Calculated properties

At the SevenNet-0 (machine-learned potential) level, CMo2N2Nb2 (space group Imm2, No. 44) shows a cell volume per atom of 11.9 A^3/atom.
At the DFT (PBEsol) level, CdHgSTe (space group R3m, No. 160) (+2% biaxial strain in the (0001) plane) shows a cell volume per atom of 30.3 A^3/atom.